Calculations on eta-carbide-type Ti4Ir2O with r2SCAN (remark: the magnetic order is undecided) yield a largest atomic moment of 0.11 μB, a magnetisation of 0.08 T, a size of the spin polarisation at Fermi level of 26 % and a lead of parallel spins over the best other order of 1.6 meV per magnetic atom.
With r²SCAN+rVV10, we obtain for Co1 La8 Te7 [Fm-3m] a largest atomic moment of 1.11 μB, a magnetisation of 0.00 T, a size of the spin polarisation at Fermi level of 0.00 % and a lead of parallel spins over the best other order of -35 meV per magnetic atom.
Calculations on Fe5 Pt4 [C2/m] with r2SCAN yield a largest atomic moment of 3.20 μB, a magnetisation of 1.55 T, a size of the spin polarisation at Fermi level of 53 % and a lead of parallel spins over the best other order of 26 meV per magnetic atom.
With r2SCAN, we obtain for Co12Ir23Zn13 [P3m1] (remark: the magnetic order is undecided) a largest atomic moment of 2.18 μB, a magnetisation of 0.00 T, a size of the spin polarisation at Fermi level of 0.00 % and a lead of parallel spins over the best other order of -2 meV per magnetic atom.
Calculations on As1 Ba4 Se3 [I4/mmm] with r²SCAN+rVV10 (remark: the magnetic order is undecided) yield a largest atomic moment of 0.55 μB, a magnetisation of 0.00 T, a size of the spin polarisation at Fermi level of 0.00 % and a lead of parallel spins over the best other order of -3 meV per magnetic atom.
Calculations on Ge1 Mn1 Te2 [R-3m] with r2SCAN yield a largest atomic moment of 4.42 μB, a magnetisation of 0.00 T and a lead of parallel spins over the best other order of -30 meV per magnetic atom.
With r2SCAN, we obtain for LaCu2Si [P63/mmc] a largest atomic moment of 0.13 μB, a magnetisation of 0.09 T and a size of the spin polarisation at Fermi level of 31 %.
With r2SCAN, we obtain for N9 Si4 Ta3 [P-6m2] a largest atomic moment of 0.28 μB, a magnetisation of 0.04 T, a size of the spin polarisation at Fermi level of 70 % and a lead of parallel spins over the best other order of -39 meV per magnetic atom.
Calculations on As1 N1 U1 Zn1 [R-3m] with r2SCAN yield a largest atomic moment of 1.61 μB, a magnetisation of 0.33 T and a lead of parallel spins over the best other order of 6 meV per magnetic atom.
With r2SCAN, we obtain for Yb4Ir7As6 [Im-3m] (remark: the magnetic order is undecided) a largest atomic moment of 0.35 μB, a magnetisation of 0.06 T, a size of the spin polarisation at Fermi level of 72 % and a lead of parallel spins over the best other order of 4 meV per magnetic atom.
Calculations on AlTi3O8 [Pmmn] with HSE06 (remark: the magnetic order is undecided) yield a largest atomic moment of 0.69 μB, a magnetisation of 0.09 T and a lead of parallel spins over the best other order of 0.0 meV per magnetic atom.
With r²SCAN+U+rVV10, we obtain for Ni1 O8 Tc2 [P-3m1] (remark: the magnetic order is undecided) a largest atomic moment of 1.71 μB, a magnetisation of 0.14 T and a lead of parallel spins over the best other order of 0.0 meV per magnetic atom.